[r²SCAN] Hf₃In₂ in R3̄m, under 2 GPa: electronic DOS in a window of about ±0.2 eV centered on the Fermi energy = 0.866 states/eV per atom
[LDA] MoP₂Ti in P6₃/mmc: electronic DOS in a window of about ±0.2 eV centered on the Fermi energy = 0.473 states/eV per atom